Computed values

Si(100)-(2×1)-H with singly H-terminated dimer atoms, reaction Si-H* + CoCp2 → Si-Co(C5H5)* + CpH (ligand exchange on a hydrogen-ended surface), 1.18 nm² cell / rev-vdW-DF2//r2SCAN+rVV10 (remark: not checked against measurements; a spin crossing wasn't calculated) / ΔE‡ (from the adsorbed state) 1.41 eV / saddle-point energy relative to the separated reactants 0.85 eV / reverse activation barrier with an intermediate as starting state 0.90 eV
α-cristobalite SiO2(101) with 4.9 single silanols per nm², etch step (*O)Si(OH)3 + H2O(g) → *OH + Si(OH)4(g) (H2O breaking the last Si-O back bond; once the site has reacted with 2 H2O), 1.63 nm² cell / HSE06-D3(BJ)//r2SCAN+rVV10 with a ωB97M-V cluster correction (remark: r2SCAN+rVV10 missed its lab check on barriers; a higher saddle may lie on the way) / barrier height ΔE‡ above the adsorbed pre-reaction complex 1.75 eV / relative TS energy (separated reactants = 0) 1.01 eV / reverse activation energy relative to the adsorbed products 1.31 eV